amorphous HfO2 with 6.7 OH per nm², reaction Si2H6 → SiH3* + SiH3*, 1.19 nm² cell, gas at 10 Pa
functional: transition-state theory on HSE06-D3(BJ)//r2SCAN+rVV10
remark: r2SCAN+rVV10 missed its lab check on sticking probabilities; one patch of a glass that a learned potential made; other bonds change too; with estimated vibrations
log10 of the forward rate constant from the adsorbed state (s⁻¹) at 250 °C: 4.1

clean (0001) facet of Ru, reaction C7H18NSi* + H2O → SiMe3(NEt2) + OH* at a full inhibitor layer of (diethylamino)trimethylsilane (bound by SiMe3(NEt2) → SiC7H18N* + ½ H2; 1.9 per nm²), 10 Pa gas pressure, 1.57 nm² cell
functional: transition-state theory on rev-vdW-DF2//r2SCAN+rVV10
remark: r2SCAN+rVV10 missed its lab check on layers' densities and losses; includes a rearrangement of the surface; other bonds change too; the loss may only thin the layer
log₁₀ of the net reaction rate per surface site (s⁻¹) at 150 °C, side reactions ignored: -6.4
log₁₀ of the net reaction rate per surface site (s⁻¹) at 250 °C, side reactions ignored: -4.9
log₁₀ of the net reaction rate per surface site (s⁻¹) at 350 °C, side reactions ignored: -3.9
log₁₀ of the net reaction rate per surface site (s⁻¹) at 450 °C, side reactions ignored: -3.2

NH₂-terminated α-cristobalite SiO₂(101) (4.9 NH₂/nm²), methoxo(methyl)bis(methylcyclopentadienyl)hafnium adsorbed, 10 Pa gas pressure, 1.63 nm² cell
functional: transition-state theory on optB88-vdW//r2SCAN+rVV10
remark: not checked against measurements; the slab has a lower form; the surface is metastable, as it has a lower form
log10 of the equilibrium fractional coverage by the intact molecule at 250 °C, ignoring reactions: -4.5

clean (110) facet of Mo, reaction Mo(CO)6 → Mo(CO)6* (between the inhibitors) at a full inhibitor layer of (dimethylamino)trimethylsilane (bound by SiMe3(NMe2) → SiC5H14N* + ½ H2; 2.0 per nm²), 10 Pa gas pressure, 1.54 nm² cell
functional: transition-state theory on rev-vdW-DF2//r2SCAN+rVV10
remark: not checked against measurements; from a constrained structure, not a true saddle; its electronic state is in doubt; the inhibitors move aside, over an unknown barrier; the top may be a constrained point on the way into the layer; with estimated vibrations
log10 of the forward rate constant from the adsorbed state (s⁻¹) at 250 °C: 2.9

clean (111) facet of Cu, reaction [C6H6N]* + SiH(NMe2)3 → NMe2* + [C6H6N]SiH(NMe2)2 (SiH(NMe2)3 = tris(dimethylamino)silane) at a full inhibitor layer of aniline (bound by aniline → C6H6N* + ½ H2; 5.4 per nm²), surface cell area 1.48 nm²
functional: optB88-vdW//r2SCAN+rVV10
remark: not checked against measurements; a higher saddle may lie on the way; a surface atom is drawn up, over an unknown barrier; an inhibitor lifts off the surface, over an unknown barrier; from a constrained structure, not a true saddle
ETS − E(separated reactants): 1.19 eV
transition-state energy relative to the adsorbed state: 1.81 eV

a-Ta₂O₅ with a surface OH coverage of 4.7 per nm², reaction MoCl5 → MoCl4* + Cl* at a full inhibitor layer of trimethoxy(propyl)silane (bound by Si(nPr)(OMe)3 + H* → SiC5H13O2* + CH4O; 1.6 per nm²), less one molecule per cell,, surface cell area 1.27 nm²
functional: optB88-vdW//r2SCAN+rVV10
remark: not checked against measurements; in the adsorbed product the ligand only bridges to the surface; one patch of a glass that a learned potential made; the slab has a lower form
energy change of reaction from isolated reactants to adsorbed products: -1.47 eV

bare (100) face of TiN, MoO2Cl2 adsorbed on a full inhibitor layer of 1,3-diisopropylimidazol-2-ylidene (bound by IiPr → C9H15N2* + ½ H2; 1.7 per nm²), less one molecule per cell,, surface cell area 1.78 nm²
functional: r2SCAN+rVV10
remark: not checked against measurements; its electronic state is in doubt
E_ads of the molecule (negative = bound): -5.14 eV

clean (110) facet of W, H2O adsorbed on a full inhibitor layer of butyltrihydroxysilane (bound by Si(nBu)(OH)3 → SiC4H11O3* + ½ H2; 5.4 per nm²), 10 Pa gas pressure, 1.48 nm² cell
functional: transition-state theory on optB88-vdW//r2SCAN+rVV10
remark: r2SCAN+rVV10 missed its lab check on layers' densities and losses; includes a rearrangement of the surface
log10 of the equilibrium fractional coverage by the intact molecule at 250 °C, ignoring reactions: -6.1

amorphous Al2O3 with 7.2 OH per nm², trimethylindium adsorbed on a full inhibitor layer of aniline (bound by aniline + OH* → C6H6N* + H2O; 4.5 per nm²), less one molecule per cell,, 1.11 nm² cell, gas at 10 Pa
functional: transition-state theory on optB88-vdW//r2SCAN+rVV10
remark: not checked against measurements; one patch of a glass that a learned potential made; the slab has a lower form; with estimated vibrations
log10 of the equilibrium fractional coverage by the intact molecule at 250 °C, ignoring reactions: -4.9

clean distorted cubic-phase TaN(100), MoOF4 adsorbed, 10 Pa gas pressure, 1.54 nm² cell
functional: transition-state theory on r2SCAN+rVV10
remark: not checked against measurements; a structure isn't fully relaxed; the ideal slab's distortion is peculiar to this cell
log10 of the equilibrium fractional coverage by the intact molecule at 250 °C, ignoring reactions: 0.0

clean (0001) facet of Co, reaction Ru(tmm)(CO)3 → Ru(tmm)(CO)2* + CO* (Ru(tmm)(CO)3 = tricarbonyl(trimethylenemethane)ruthenium) at a full inhibitor layer of 3-hexyne (bound by hexyne → C6H9* + ½ H2; 3.4 per nm²), 10 Pa gas pressure, 1.47 nm² cell
functional: transition-state theory on r2SCAN+rVV10
remark: not checked against measurements; from a constrained structure, not a true saddle; the top is only an upper limit; the top may be a constrained point on the way into the layer; with estimated vibrations
log₁₀ of the net reaction rate per surface site (s⁻¹) at 150 °C, side reactions ignored: -24.0
log₁₀ of the net reaction rate per surface site (s⁻¹) at 250 °C, side reactions ignored: -19.7
log₁₀ of the net reaction rate per surface site (s⁻¹) at 350 °C, side reactions ignored: -16.7

Si(100)-(2×1), with one H on each dimer atom, carrying the product of Ru(chd)(CO)3 → Ru(chd)(CO)2* + CO, reaction RuH(chd)(CO)2* + H2 → RuH2(CO)2(chd·H)*, surface cell area 1.18 nm²
functional: optB88-vdW//r2SCAN+rVV10
remark: not checked against measurements; other bonds change too
energy change of reaction from isolated reactants to adsorbed products: 0.47 eV